DFT results

1. hexagonal antiperovskite cesium auride oxide: PBE net spin moment 0.00 μ_B/atom
2. LaRhH6 in R-3m, No. 166: r²SCAN formation energy from the elements -0.46 eV atom⁻¹
3. LiMn5Ge2 in R3m: PBE formation energy from the elements -0.07 eV atom⁻¹
4. RbZn4As3 in P-6m2: r²SCAN+rVV10 net spin moment 0.00 μ_B/atom
5. BaLaH5 in I41md, No. 109: r²SCAN atomic volume 14.5 Å3/atom
6. matlockite-type bismuth oxyiodide: DD-r²SCANH with spin-orbit coupling calculated electronic band gap 2.22 eV; vs observed: band gap = 1.76 eV
7. NaVN2 in I-42d, No. 122: r²SCAN formation energy ΔEcp relative to the most competing phases -51 meV per atom
8. Na2PtH4 in I4/mmm, No. 139: HSE06 calculated electronic band gap 3.23 eV